Calculated properties

Within r2SCAN meta-GGA, YRh2NiB in P4/mmm is found to have a unit-cell edge length a of 4.180 Å, a unit cell dimension c of 3.973 Å, a volumetric mass density of 8.714 g/cc, a mean distance to the closest neighbouring atom of 2.207 Å, a shortest bond length from Y to its first coordination sphere of 2.883 Å and a first-shell Y bond distance (max.) of 2.955 Å.
PtS in P42/m (+0.75% biaxial strain in the (001) plane) was studied in HSE06 hybrid DFT, where its unit-cell edge length a equals 6.479 Å, its unit cell dimension c equals 6.557 Å, its volumetric mass density equals 10.96 g/cc, its mean distance to the closest neighbouring atom equals 2.323 Å, its shortest bond length from S to its first coordination sphere equals 2.310 Å and its first-shell S bond distance (max.) equals 2.353 Å. As measured, unstrained PtS (tetragonal, P42/mmc) has a density of 10.25 g/cm³ (298 K).
tetragonal Ba₃PtO₄ in I4/mmm, no. 139 (+0.5% biaxial strain in the (001) plane) was studied in r2SCAN meta-GGA, where its unit-cell edge length a equals 6.431 Å, its unit cell dimension c equals 7.095 Å, its volumetric mass density equals 7.595 g/cc, its mean distance to the closest neighbouring atom equals 2.317 Å, its shortest bond length from Pt to its first coordination sphere equals 2.050 Å and its first-shell Pt bond distance (max.) equals 2.050 Å.
Within DFT (PBEsol), AlPO4 in I-4 is found to have a unit-cell edge length a of 5.051 Å, a unit cell dimension c of 7.417 Å, a volumetric mass density of 2.140 g/cc and a mean distance to the closest neighbouring atom of 1.568 Å. As measured, AlPO4 (berlinite, P3121) has a density of 2.618 g/cm³ (calculated from X-ray cell).
Within r2SCAN meta-GGA, L12 CrPd₃ (remark: not the ground state) is found to have a unit-cell edge length a of 3.891 Å, a volumetric mass density of 10.46 g/cc, a mean distance to the closest neighbouring atom of 2.752 Å, a shortest bond length from Cr to its first coordination sphere of 2.752 Å and a first-shell Cr bond distance (max.) of 2.752 Å.
Within r2SCAN meta-GGA, cubic ZrFeRhGa in F4̄3m, no. 216 (at 9 GPa) is found to have a unit-cell edge length a of 6.065 Å, a volumetric mass density of 9.517 g/cc, a mean distance to the closest neighbouring atom of 2.626 Å, a shortest bond length from Fe to its first coordination sphere of 2.626 Å, a first-shell Fe bond distance (max.) of 2.626 Å and a ΔV/V of -4.165 %.
trigonal Hf₃ZrS₅Te₃ in P3m1, no. 156 was studied in r2SCAN+D3(BJ), where its unit-cell edge length a equals 3.750 Å, its unit cell dimension c equals 25.05 Å, its volumetric mass density equals 6.366 g/cc and its mean distance to the closest neighbouring atom equals 2.631 Å.
Within r2SCAN meta-GGA, SnGe2C in R3m (-2% biaxial strain in the (0001) plane) is found to have a unit-cell edge length a of 3.705 Å, a unit cell dimension c of 18.89 Å, a volumetric mass density of 6.121 g/cc, a mean distance to the closest neighbouring atom of 2.147 Å, a shortest bond length from Ge to its first coordination sphere of 1.995 Å and a first-shell Ge bond distance (max.) of 2.634 Å.
Within r2SCAN meta-GGA, orthorhombic Rb₂PtSe₂ in Immm, no. 71 (+1.2% biaxial strain in the (100) plane) is found to have a unit-cell edge length a of 3.781 Å, a length of lattice vector b of 7.731 Å, a unit cell dimension c of 10.30 Å, a volumetric mass density of 5.781 g/cc, a mean distance to the closest neighbouring atom of 2.904 Å and a shortest bond length from Pt to its first coordination sphere of 2.498 Å.
V2Cr3 in I4/mmm (+0.5% biaxial strain in the (110) plane) was studied in r2SCAN meta-GGA, where its unit-cell edge length a equals 2.878 Å, its unit cell dimension c equals 14.53 Å, its volumetric mass density equals 7.118 g/cc, its mean distance to the closest neighbouring atom equals 2.466 Å, its shortest bond length from Cr to its first coordination sphere equals 2.433 Å and its first-shell Cr bond distance (max.) equals 2.544 Å.
rhombohedral lanthanum aluminate (-1% uniaxial strain along [11-20]) was studied in r2SCAN meta-GGA, where its unit-cell edge length a equals 5.361 Å, its unit cell dimension c equals 13.14 Å, its volumetric mass density equals 6.559 g/cc, its mean distance to the closest neighbouring atom equals 2.024 Å, its shortest bond length from O to its first coordination sphere equals 1.893 Å and its first-shell O bond distance (max.) equals 1.906 Å. In the lab, unstrained LaAlO3 (perovskite, R-3c) shows a = 3.791 Å (298 K, pseudocubic) and a density of 6.532 g/cm³ (from unit-cell volume).
tetragonal Rh₅Ni in P4/mmm, no. 123 (-2% uniaxial strain along [001]) was studied in r2SCAN meta-GGA, where its unit-cell edge length a equals 2.698 Å, its unit cell dimension c equals 10.82 Å, its volumetric mass density equals 12.09 g/cc, its mean distance to the closest neighbouring atom equals 2.602 Å, its shortest bond length from Ni to its first coordination sphere equals 2.534 Å and its first-shell Ni bond distance (max.) equals 2.698 Å.
Within r2SCAN meta-GGA, rhombohedral ZnHfO₃ in R3c, no. 161 is found to have a unit-cell edge length a of 5.282 Å, a unit cell dimension c of 14.33 Å, a volumetric mass density of 8.399 g/cc, a mean distance to the closest neighbouring atom of 2.002 Å and an average distance from O to its 4 nearest neighbors of 2.139 Å.
K2Li2SSe in P4mm was studied in DFT (PBEsol), where its unit-cell edge length a equals 4.358 Å, its unit cell dimension c equals 7.050 Å, its volumetric mass density equals 2.519 g/cc and its mean distance to the closest neighbouring atom equals 2.770 Å.
orthorhombic Ta₃NbRh₄In₂ in Amm2, no. 38 (+1.6% biaxial strain in the (010) plane) was studied in r2SCAN meta-GGA, where its unit-cell edge length a equals 4.524 Å, its length of lattice vector b equals 4.387 Å, its unit cell dimension c equals 17.32 Å, its volumetric mass density equals 12.34 g/cc, its mean distance to the closest neighbouring atom equals 2.699 Å and its shortest bond length from Nb to its first coordination sphere equals 2.658 Å.
Within r2SCAN meta-GGA, tetragonal ZrGeSb in P4/nmm, no. 129 is found to have a unit-cell edge length a of 3.824 Å, a unit cell dimension c of 8.696 Å, a volumetric mass density of 7.460 g/cc, a mean distance to the closest neighbouring atom of 2.853 Å, a shortest bond length from Ge to its first coordination sphere of 2.704 Å and a first-shell Ge bond distance (max.) of 2.892 Å.
Within r2SCAN meta-GGA, TiCu2 in P6/mmm is found to have a unit-cell edge length a of 4.218 Å, a unit cell dimension c of 2.528 Å, a volumetric mass density of 7.458 g/cc and a mean distance to the closest neighbouring atom of 2.466 Å.
Within r2SCAN meta-GGA, orthorhombic copper germanium selenide (+0.5% biaxial strain in the (001) plane) is found to have a unit-cell edge length a of 4.007 Å, a length of lattice vector b of 11.78 Å, a unit cell dimension c of 5.503 Å, a volumetric mass density of 5.581 g/cc, a mean distance to the closest neighbouring atom of 2.390 Å and a shortest bond length from Ge to its first coordination sphere of 2.379 Å. As measured, Cu2GeSe3 (Imm2) has a = 5.589, c = 5.485 Å (298 K, on the paper's own axes). As measured, unstrained Cu2GeSe3 (Imm2) has a density of 5.57 g/cm³.
Within HSE06 hybrid DFT, trigonal In₂GaAlP₄ in P3m1, no. 156 (at 8 GPa) is found to have a unit-cell edge length a of 3.888 Å, a unit cell dimension c of 12.90 Å, a volumetric mass density of 4.426 g/cc, a mean distance to the closest neighbouring atom of 2.366 Å, a shortest bond length from Ga to its first coordination sphere of 2.322 Å and a first-shell Ga bond distance (max.) of 2.358 Å.
PbSi3Ge4 in R3m was studied in r2SCAN meta-GGA, where its unit-cell edge length a equals 4.039 Å, its unit cell dimension c equals 40.11 Å, its volumetric mass density equals 5.117 g/cc, its mean distance to the closest neighbouring atom equals 2.433 Å, its shortest bond length from Si to its first coordination sphere equals 2.376 Å and its first-shell Si bond distance (max.) equals 2.454 Å.
Li2MgGeTe4 in I-4 (-1% biaxial strain in the (001) plane) was studied in r2SCAN meta-GGA, where its unit-cell edge length a equals 6.398 Å, its unit cell dimension c equals 12.22 Å, its volumetric mass density equals 4.123 g/cc, its mean distance to the closest neighbouring atom equals 2.666 Å, its shortest bond length from Te to its first coordination sphere equals 2.599 Å and its first-shell Te bond distance (max.) equals 2.825 Å.
orthorhombic GeSiC in Imm2, no. 44 (-3% uniaxial strain along [100]) was studied in r2SCAN meta-GGA, where its unit-cell edge length a equals 3.291 Å, its length of lattice vector b equals 3.436 Å, its unit cell dimension c equals 14.87 Å, its volumetric mass density equals 4.455 g/cc, its mean distance to the closest neighbouring atom equals 2.028 Å and its shortest bond length from C to its first coordination sphere equals 1.943 Å.
orthorhombic BiCuO₄ in Cmmm, no. 65 was studied in r2SCAN meta-GGA, where its unit-cell edge length a equals 6.515 Å, its length of lattice vector b equals 6.534 Å, its unit cell dimension c equals 3.286 Å, its volumetric mass density equals 7.988 g/cc, its mean distance to the closest neighbouring atom equals 1.967 Å and its shortest bond length from O to its first coordination sphere equals 1.889 Å.
Within r2SCAN+rVV10, CdI2-type GeI2 in P-3m1 (+1.5% biaxial strain in the (0001) plane) is found to have a unit-cell edge length a of 4.287 Å, a unit cell dimension c of 6.816 Å, a volumetric mass density of 4.995 g/cc, a mean distance to the closest neighbouring atom of 3.014 Å, a shortest bond length from Ge to its first coordination sphere of 3.014 Å and a first-shell Ge bond distance (max.) of 3.014 Å. Experimentally, unstrained GeI2 (CdI2 type, P-3m1) has a = 4.249 Å.